DFT (PBEsol) predicts that alpha-quartz SiO₂ (P3₂21) has a relative energy vs. the Ima2 polymorph of -3.62 meV per atom.